First-principles data

## baddeleyite-type HfO2, S atom occupying an O lattice site neighboring a Mg atom occupying a Hf lattice site, net charge -1, electron spin 1/2, host O site with 3 bonds to Hf averaging 2.08 Å, symmetry close to C1
r2SCAN on HSE06 geometries results
remark: this charge is never the stable one
net spin on all the Hf atoms: 0.04 electrons
net spin on all the Mg atoms: 0.01 electrons
net spin on all the O atoms: 0.47 electrons
net spin on all the S atoms: 0.48 electrons